At the RPBE-D3//r2SCAN+rVV10 level, Hf(NMe2)4 adsorbed on amorphous HfO2 with 6.7 F per nm² (0.84 intact molecules per nm²) (remark: not checked against measurements; one small patch, and a learned potential made the glass; the surface is metastable, as it has a lower form) shows an adsorption energy, negative when adsorption is favourable of -2.30 eV.

At the r2SCAN+rVV10 level, Mn adatom on a free-standing 1H-WS₂ monolayer with a nearest-neighbour S divacancy in the top layer (remark: this method missed its lab check) shows a depth of the deepest binding site below the free-atom energy (positive if bound) of 3.25 eV, a saddle-point energy for passing through, measured from the free-atom limit of 0.86 eV, an energy at the most stable site relative to bulk Mn of 0.21 eV, a transition-state energy of through-layer migration, bulk manganese as reference of 4.32 eV, an energy at the most stable site relative to an adatom on the pristine sheet of -2.62 eV and a transition-state energy for passing through the sheet, relative to an adatom on the pristine sheet of 1.49 eV.

At the RPBE//rev-vdW-DF2 level, TiHF3 adsorbed on Al-terminated Al3Ti(110) (remark: the same calculation in rev-vdW-DF2 missed its lab check) shows a formation energy (reference species: Ti(s), HF(g), H₂(g)) of -5.45 eV.

At the DD-r2SCAN level, Ruᵢ in cubic GaAs (most stable configuration of each charge state) shows a V_rel (q = +2, EF = VBM) of 7.2 Å^3, a relaxation volume in charge state +2 with the Fermi level at the conduction band minimum of 43.7 Å^3, a dE_f/dε_∥ ((001) biaxial strain, tension positive, charge state +2, EF = E_VBM) of -39 meV/% and a strain coefficient of the formation energy for uniaxial stress along [110], tension positive, charge state q = +2, EF = VBM of -19 meV/%.

At the r2SCAN+rVV10 level, a Cl atom (bonded to Ga; accepting 2 H bonds from O) of intact adsorbed GaCl on hydroxylated α-Al₂O₃(0001) (15.3 bridging OH/nm²) (at a coverage of 0.73/nm²) (remark: partly dissociated, with a bond stretched by over 18%) shows a length of the Cl–Ga bond of 2.63 angstrom, a minimum H-to-acceptor distance in H-bonds accepted from oxygen donors of 2.01 angstrom and a Δz above the uppermost heavy atom of the adsorbate-free surface of 2.6 angstrom.

According to ωB97X-D3(BJ), gaseous TaCl4(OPh)⁺ (doublet, cation of: tetrachloro(phenoxo)tantalum) has a maximum Cl–Ta–O valence angle of 175 °.

According to r²SCAN, a free-standing 1.33 nm diameter [111] nanowire of RuAl [Pm-3m] (54 atoms per repeat, as Al27Ru27) (remark: not checked against measurements; magnetic here, unlike the bulk, perhaps spuriously) has a formation energy per atom relative to the parent bulk crystal at 0 K of 0.659 eV/atom and a (E − E_bulk)/A at 0 K (A the nominal surface area) of 2.64 J m⁻².

According to RPBE ΔSCF on r2SCAN+rVV10 geometries, a Pt atom (in C2H6Pt; bonded to 2 C, and to 3 Ru of the surface) of reacted Pt(MeCp)Me3 (split into C2H6Pt (on Ru), C6H7 (on Ru) and CH3 (on Ru)) on bare Ru(0001) surface (at a coverage of 0.99/nm²) (remark: its lab check passed, but had no case like this; its calibration, in a metal, may not carry over; other products may be lower; less sure for a transition metal in a compound) has a Pt 4f7/2 binding energy (referenced to the Fermi level, calibrated to one measured line) of 71.67 eV.

At the ωB97M-V//ωB97X-D3(BJ) level, the gas-phase dissociation NbEtF4⁻ → NbEtF3 + F⁻ (remark: not checked against measurements) shows a ΔE of dissociation at 0 K of 3.69 eV.

According to PBEsol ΔSCF on r2SCAN+rVV10 geometries, a C atom (in C2H5; bonded to 3 H and C) of reacted AlEt3 (split into C4H10Al (on Ge) and C2H5 (on Si)) on Si0.5Ge0.5(100)-(2×1), with one H on each dimer atom (coverage 0.82 per nm²) (remark: its lab check passed, but had no case like this; one random arrangement of the alloy; other products may be lower) has a C 1s core-level binding energy (CLBE, from the surface's pre-adsorption vacuum level, aligned to one measured peak) of 289.91 eV.

At the r2SCAN+rVV10 level, HfCl4 adsorbed on amorphous SiO2 with 4.1 OH per nm² (coverage 0.69 per nm², intact) (remark: distant slab atoms move, so it may depend on the cell's size; one small patch, and a learned potential made the glass; the surface is metastable, as it has a lower form) shows a shortest Hf-O bond length between adsorbate and surface of 2.32 angstrom, a shortest H···Cl hydrogen-bond distance (surface O-H donor) of 2.35 angstrom and a largest Δr(Hf–Cl) upon adsorption of 0.139 angstrom.

According to HSE06 on r2SCAN+rVV10 geometries, wurtzite GaN with Sc on 41.7% of the cation sites ((0001) film at +1% biaxial strain, one quasi-random Ga28Sc20N48 cell, uniform polarization reversal through the layered hexagonal structure) (remark: not checked against measurements) has a polarisation switching barrier of 214.9 meV per formula unit.

At the ωB97M-V/SMD//B3LYP-D4 level, Si–Si bond scission by OH⁻ in water for the silicon model cluster SiH₂(OH)–SiH₂SiH₃ (1 M etchant, 3 more waters treated explicitly, associative channel) (remark: this method missed its lab check; in ωB97M-V/SMD it lies below a neighboring minimum, so is no barrier from that side) shows a ΔG(TS2, Si–Si cleavage) vs. separated reactants at 25 °C of 9.3 kJ/mol.

According to r2SCAN+rVV10, a shorted capacitor of polar (Pca21) Hf0.5Zr0.5O2 (001) between Zr(0001) electrodes (8 cation planes thick, ordered alloy, hcp Zr strained to fit the film, abrupt single-domain model, polarization counted from cubic fluorite) (remark: not checked against measurements; the electrode is strained by up to 6.6%; an electrode reconstructed) has an electric field in the film perpendicular to the interfaces (positive in the polarisation direction) of 2.5 MV/cm.

According to RPBE//r2SCAN+rVV10, the reaction Ga* + Al(CH3)3(g) → [1 Al in Ga's place]* + Ga(CH3)3(g) at a top Ga atom (originally bonded to 3 O) on clean β-Ga₂O₃(010) (1.37 nm^2 surface supercell) (remark: not checked against measurements; the surface is metastable, as it has a lower form) has an energy change of the conversion reaction of -2.39 eV.

According to ωB97X-D3(BJ), gaseous CH2=CHCN⁺ (doublet, cation of: acrylonitrile) has a Hirshfeld spin population on the C atom not bonded to H of 0.00 and a Hirshfeld spin population on the N atom of 0.38.